The v_Ge–Si_Ge center in rutile germanium(IV) oxide (space group P4₂/mnm) (charge -2, spin 1, about C1 symmetry, nucleus: O with 3 Ge at 1.86 to 1.93 Å, 2.56 Å from the atom with the most spin) was studied in PBEsol on HSE06 geometries, where its isotropic ¹⁷O hyperfine constant A_iso equals -1.14 MHz, its ¹⁷O anisotropic HFCC A_aniso (A∥ = A_iso + 2A_aniso) equals -3.01 MHz, its eQV_zz/h at the ¹⁷O nucleus equals 7.02 MHz and its spin density integrated over the atom's Voronoi cell equals 0.039 electrons.

Within optB88-vdW on rev-vdW-DF2 geometries, an ordered monolayer of the thiol C11H24S (R-SH → RS* + ½ H2, R = undecyl) on bare (110)-oriented NiAl surface (1-molecule cell, 4.33 molecules/nm²) (remark: not checked against measurements; noisy by about 0.05 eV) is found to have a Φ_bare of 4.92 eV.

Within HSE06 on r2SCAN geometries, an extra Nb atom in amorphous Si3N4 (charge +2, Fermi level at mid-gap, mean over cells' lowest sites) (remark: not checked against measurements; a learned potential made the glass; the guest binds to a flaw of the glass in some cells) is found to have an E_sol (ref. free Nb atom) of -4.84 eV.

Within HSE06 ΔSCF on r2SCAN+rVV10 geometries, a Cl atom (in Cl3Zr; bonded to Zr, and to Ge of the surface) of the adsorbed product of the step ZrCl4 → ZrCl3* + Cl* on clean (100) surface of germanium with p(2×2) ordering of buckled dimers (areal coverage of 0.78 per square nanometer) (remark: not checked against measurements; the product may have lower forms) is found to have an E_B(Cl 2p3/2) − E_B(Cl 2p3/2, Cl bonded to Zr in ZrCl₄ gas) of -2.64 eV.

Within binary-encounter-Bethe (BEB) theory on G0W0 levels//ωB97X-D3(BJ), gaseous Sn(SH) (name: (sulfanyl)tin) (remark: not checked against measurements) is found to have an electron-impact total ionization cross section (TICS) at 8 eV of 0.262 Å², an electron-impact total ionization cross section (TICS) at 10 eV of 0.861 Å², an electron-impact total ionization cross section (TICS) at 12 eV of 2.09 Å², an electron-impact total ionization cross section (TICS) at 15 eV of 3.80 Å², an electron-impact total ionization cross section (TICS) at 20 eV of 6.19 Å² and an electron-impact total ionization cross section (TICS) at 30 eV of 8.65 Å².

The In_Sn–Al_Sn center in cassiterite (tin(IV) oxide) (charge -1, spin 1/2, about Cs symmetry, nucleus: Sn with 6 O at 2.06 to 2.10 Å, 3.56 Å from the atom with the most spin) was studied in DD-PBE0 on HSE06 geometries (remark: the isotropic part lacks core polarization), where its a_iso(¹¹⁹Sn) equals 22.4 MHz and its anisotropic ¹¹⁹Sn hyperfine coupling constant b (A∥ = a + 2b) equals -0.45 MHz.

Within PBEsol ΔSCF on HSE06 geometries, a Si atom (bonded to 1 O at 1.66 Å and 3 Si at 2.38 to 2.47 Å; 2.0 Å from the defect's centre; 0.4 Å into the Si0.75Ge0.25 from the Si0.75Ge0.25/SiO2 interface at the channel's upper face) at an O vacancy with added F (charge -1; 0.6 Å into the amorphous SiO2 from the Si0.75Ge0.25/SiO2 interface at the channel's upper face) in a stack of HfO₂/SiO₂ dielectric stack on the (001) surface of Si₀.₇₅Ge₀.₂₅ constrained in plane to the Si lattice constant (remark: atoms' shifts narrowly missed their lab check; one small model of the interface; the alloy is an ordered stand-in; the frozen core made Si's shifts 12% too large in test molecules) is found to have a Si 2p binding energy shift referenced to the average in the interior of defect-free Si₀.₇₅Ge₀.₂₅ of 0.54 eV, a Si 2p ΔBE (initial-state part, ref. mean BE inside Si₀.₇₅Ge₀.₂₅ without the defect) of 0.23 eV and a Si 2p final-state shift vs. the average peak position in the interior of the pristine Si₀.₇₅Ge₀.₂₅ of 0.31 eV.

Within r2SCAN+rVV10, La,F-codoped polar orthorhombic ZrO₂ (Pca2₁) with La on 6.25% of cation sites and F on 3.12% of anion sites (stress-free cell, one SQS of composition Zr₃₀La₂O₆₂F₂, uniform +P to -P reversal, polar ↔ spacer layers) is found to have an average anion displacement relative to the cations of 0.542 angstrom and an average dynamical charge per anion along the switching path of -1.92 e.

Within LAK on r2SCAN geometries, a Ga atom (bonded to 4 O; 2.40 Å from the defect) at an O vacancy holding two H (charge +2; as one H on metal and a hydroxyl; the missing O was bonded to 2 Ga and 1 Zn; nearest metals Ga at 1.7 Å, Ga at 1.9 Å, Zn at 2.3 Å, Zn at 2.7 Å and Ga at 3.4 Å) in amorphous Ga-Zn oxide (Ga:Zn = 1:1) (remark: such values missed their lab check; a learned potential made the glass) is found to have a ⁷¹Ga quadrupole coupling C_Q (eQV_zz/h) of 17.0 MHz.

CH₂NH₂ adsorbed on Al/Cu-terminated η2-CuAl(001) (axes b < c < a) was studied in rev-vdW-DF2 (remark: this method missed its lab check), where its energy of formation from CH₄(g), NH₃(g) and H₂(g) equals -0.19 eV.

Within RPBE//rev-vdW-DF2, the Langmuir–Hinshelwood step SiH₄* + Cl* → SiH₃* + HCl* on Cl-precovered (8.9 Cl per nm²), Si-terminated Mo₃Si(110) (cell cross-section 1.35 nm^2) (remark: the layer rearranges into a higher form than its reference, and a lower one may exist) is found to have an activation energy E_a (reference: reactants adsorbed separately) of 3.03 eV and a reverse activation energy relative to the separately adsorbed products of 2.43 eV.

Within PBEsol ΔSCF on r2SCAN+rVV10 geometries, an N atom (bonded to 3 Si, and to Hf of the surface) of intact adsorbed trisilylamine on bare m-HfO₂(-111) surface (areal coverage of 0.76 per square nanometer) (remark: its lab check passed, but had no case like this; at best metastable, as a reacted form is lower) is found to have a N 1s BE (vs. E_vac of the adsorbate-free surface, one-point calibration to experiment) of 403.35 eV.

An O atom (bonded to 1 Ge at 1.77 Å and 2 Hf at 2.24 to 2.40 Å; 3.7 Å from the defect's centre; 0.8 Å into the amorphous HfO2 from the interface) at a Ge dangling bond (backed by three Ge) with added F (charge 0; at the interface) in a stack of HfO₂-on-germanium system with (001) substrate orientation was studied in r2SCAN ΔSCF on HSE06 geometries (remark: atoms' shifts narrowly missed their lab check; one small model of the interface), where its ΔE_B(O 1s) relative to the same atom in the defect-free system equals -0.09 eV.

Within LAK on r2SCAN geometries, an H that isn't a hydroxyl's at an O vacancy holding one H (charge 0; with one electron trapped on metals) in a-InGaZnO₄ at a low density of 4.75 g/cm³ (remark: not checked against measurements; a learned potential made the glass; such forms are almost never the stable ones; some sites may ionize in a larger cell; some sites have a separate and much higher structure than the next lower charge's) is found to have an isotropic ¹H hyperfine coupling, mean over the 6 sites where it's bonded to 1 In and 1 Ga of 23 MHz and an isotropic ¹H hyperfine coupling, mean over the 5 sites where it's bonded to 1 In and 1 Zn of 47 MHz.

Within DFT-PBEsol, Pd at the (21-31) twin boundary in hcp Ru (Γ = 1/0.93 atoms/nm²) (remark: only its sign in r2SCAN was checked against measurements) is found to have a change in Griffith work of interfacial separation per solute atom (Rice-Wang, negative if embrittling), solute at the energetically preferred site on either fracture surface of -0.93 eV.

Within DFT-PBEsol, Li diffusion in bulk fcc Rh (remark: the same calculation in r2SCAN missed its lab check) is found to have an activation energy for diffusion (including any defect formation energy) of 3.78 eV.